Computed values

According to SevenNet-0 (machine-learned potential), Ta5Nb4Pd (space group P4/mmm) has a formation energy of -0.10 eV/atom.
At the r2SCAN+D3(BJ) level, Cu substituting for Zn (3-fold site) in MgZn2WO6 (space group R3) (1 in 8) shows a net spin moment of the cell of 1 μB and a largest spin moment on one atom of 0.658 μB.